First-principles data

La3Pd4 (R-3, No. 148) was studied in r2SCAN, where its average volume per atom equals 24 Å3/atom.

Na3TaI2F6 (P-1, No. 2) was studied in r2SCAN+rVV10, where its magnetic moment equals 0.0 Bohr magnetons per atom.

SrPd5(0001) (P6/mmm, No. 191) was studied in r2SCAN, where its surface energy γ equals 1.5 J m-2.

LuAgTe2 (R-3m, No. 166) was studied in r2SCAN+rVV10, where its magnetic moment equals 0.0 Bohr magnetons per atom.